Computed values

formula	system	functional	remark	log10 of the rate of crossing the barrier in s⁻¹ (from the gas at 1 Torr, per free site, 100 °C)	log10 of the rate of crossing the barrier in s⁻¹ (from the gas at 1 Torr, per free site, 200 °C)	log10 of the rate of crossing the barrier in s⁻¹ (from the gas at 1 Torr, per free site, 300 °C)	log10 of the rate of crossing the barrier in s⁻¹ (from the gas at 1 Torr, per free site, 400 °C)	log10 of the rate constant of crossing the barrier in s⁻¹ (from the adsorbed state, 100 °C)	log10 of the rate constant of crossing the barrier in s⁻¹ (from the adsorbed state, 200 °C)
α-cristobalite SiO₂(101) surface with a single-silanol density of 4.9 nm⁻²	reaction O-Hf(OMe)3* + H2S → O-Hf(OMe)2(SH)* + MeOH (co-reactant's ligand exchange; following O-H* + Hf(OMe)4 → O-Hf(OMe)3* + MeOH; the grafted Hf is bonded to one O and one OH of the surface), 1.63 nm² slab cell	transition-state theory on HSE06-D3(BJ)//r2SCAN+rVV10	r2SCAN+rVV10 missed its lab check on barriers; the products lie above the transition state	4.2	3.7	3.4	3.2	9.3	9.8